Crystal & Case & Method & Remark & Result \\
\hline
freestanding (211)-oriented antipolar Pbca ZrO2 thin film with a thickness of 5 cation layers & Miller indices refer to a 10.1 × 5.3 × 5.1 Å cell, 4 O per 91 Å² cell on each surface replaced by 2 F each & one-shot HSE06 on r2SCAN+rVV10 orbitals and geometries & not checked against measurements & surface energy (mean of both faces, relative to the crystal and free HF and H2O at 0 K) -0.2 J/m²; energy relative to the bulk monoclinic (P21/c) phase and free HF and H2O at 0 K -11.7 meV per cation; energy of the crystal that it was cut from relative to the bulk monoclinic (P21/c) phase 54.5 meV per cation; energy change from the bare film (per O replaced by 2 F, taking up HF and giving off H2O, negative if favorable) -1.961 eV; change in ionisation energy from the bare film (from the bulk band edge, mean of both faces) 0.86 eV \\
a free-standing (-201) film of 6 cation layers cut from θ (C2/m) Al2O3 & indexed on a 11.8 × 2.9 × 5.6 Å cell, 2×1 cell, with 2 HF taken up on each face per 41 Å² cell & PBEsol on r2SCAN+rVV10 geometries & not checked against measurements & surface energy (mean of both faces, relative to the crystal and free HF at 0 K) -0.4 J/m²; energy relative to the bulk α (corundum, R-3c) phase and free HF at 0 K 4.2 meV per cation; energy of the crystal that it was cut from relative to the bulk α (corundum, R-3c) phase 94.7 meV per cation; energy change from the bare film (per HF taken up, negative if favorable) -2.197 eV \\
a free-standing (010) film of 6 cation layers cut from antipolar orthorhombic (Pbca) Hf0.5Zr0.5O2 & indexed on a 10.0 × 5.2 × 5.1 Å cell, Hf and Zr in alternate planes, with 2 × (O replaced by NH) on each face per 51 Å² cell & r2SCAN+rVV10 & not checked against measurements & surface energy (mean of both faces, relative to the crystal and free NH3 and H2O at 0 K) 2.7 J/m²; energy relative to the bulk monoclinic (P21/c) phase and free NH3 and H2O at 0 K 724.4 meV per cation; energy of the crystal that it was cut from relative to the bulk monoclinic (P21/c) phase 21.6 meV per cation \\